{"compound": "Pt3Rh4W2", "space_group": "C2/m, No. 12", "method": "r2SCAN meta-GGA", "volume-normalised absorption cross-section of a small spherical particle in water over 400–700 nm [μm²/μm³]": 8.4, "volume-normalised absorption cross-section of a small spherical particle in water over 700–1350 nm [μm²/μm³]": 2.7}